Simulation summary

Task: estimate the transition-state theory on HSE06-D3(BJ)//r²SCAN+rVV10 result for the reaction O-Zr(C5H5)(NMe2)2* + O3 → O-Zr(NMe2)2(C5H5O3)* (oxidant's insertion; following O-H* + ZrCp(NMe2)3 → O-Zr(C5H5)(NMe2)2* + HNMe2; the grafted Zr is bonded to one O of the surface) on α-cristobalite SiO2(101) surface with a single-silanol density of 4.9 nm⁻² (1.63 nm² cell) (remark: not checked against measurements; an electron probably moves on adsorption; one determinant describes ozone poorly; the surface has already gained unpaired spins).
Answer: lg(k/s⁻¹), adsorbed state → TS, at 100 °C -1.2, lg(k/s⁻¹), adsorbed state → TS, at 200 °C 1.5, lg(k/s⁻¹), adsorbed state → TS, at 300 °C 3.2 and lg(k/s⁻¹), adsorbed state → TS, at 400 °C 4.5

Task: estimate the transition-state theory on ωB97M-V//r²SCAN+rVV10 result for the etch step (*Si)2(*SiH)SnF + HF(g) + H2O(g) → (*Si)(*SiH)SnF2 + *SiH + H2O(g) (HF breaking the Sn-Si back bond, with H2O as the proton's relay; Sn in place of the reacting Si atom) on Si(100)-(2×1), with one H on each dimer atom (1.18 nm² cell) (remark: r2SCAN+rVV10 missed its lab check on barriers).
Answer: log10 of the rate coefficient in s⁻¹ for crossing the activation barrier from the adsorbed state, 25 °C -18.0, log10 of the rate coefficient in s⁻¹ for crossing the activation barrier from the adsorbed state, 250 °C -5.2 and log10 of the rate coefficient in s⁻¹ for crossing the activation barrier from the adsorbed state, 600 °C 1.7

Task: estimate the transition-state theory on r²SCAN+rVV10 result for the reaction NH3(g) → NH2* + H* (dissociative adsorption) at the two atoms of one dimer (bare Ge and bare Ge) on clean Si(001)-2x1 (2.36 nm² cell) (remark: this method missed its lab check on barriers; the adsorbed state is at another site).
Answer: lg(k/s⁻¹), adsorbed state → TS, at 400 °C 1.3, lg(k/s⁻¹), adsorbed state → TS, at 600 °C 4.0, lg(k/s⁻¹), adsorbed state → TS, at 800 °C 5.6 and lg(k/s⁻¹), adsorbed state → TS, at 1000 °C 6.8

Q: What does transition-state theory on rev-vdW-DF2//r²SCAN+rVV10 give for the reaction Cl* + H* → HCl(g) (recombinative desorption) with one atom from each of two neighbouring top atoms that aren't dimerised (GeH-Cl and SnH-H) on otherwise H-covered Ge(001)-2×1 (2.56 nm² cell) (remark: r2SCAN+rVV10 missed its lab check on barriers; a lower path may exist)?
A: The log10(k/s⁻¹) at 300 °C is 1.4, the log10(k/s⁻¹) at 400 °C is 3.2 and the log10(k/s⁻¹) at 500 °C is 4.5.